Simulation summary

Crystal; Symmetry; Method; Result
NiSb3; Im-3; linear response in r2SCAN; EPC constant λ calculated with r2SCAN 0.43
Al1 Be1 Re2 Si2; P4mm; DFT (r2SCAN); ΔH_f -0.33 eV atom⁻¹
NaLiB12C2; Pm; DFT (r2SCAN); atomic volume 7.7 Å3/atom
Hf1 N1 Ti1; Cmmm; DFT-PBEsol; electrical resistivity at 300 K 26.6 μΩ cm
Cd1 Cl1 N1 O3; Pnma; r2SCAN+rVV10; ΔH_f -0.77 eV atom⁻¹
Ga2 Li1 Mg1; P4/mmm; DFT-PBEsol; resistivity of a square wire of width 8 nm at room temperature 16.7 μΩ cm
Sr(BF4)(HF2); P2; DFT (r2SCAN); atomic volume 12.4 Å3/atom
Ag1 Sb2 Y1; P4/nmm; r2SCAN+rVV10, from the Fermi surface; mean intraband plasma frequency 4.58 eV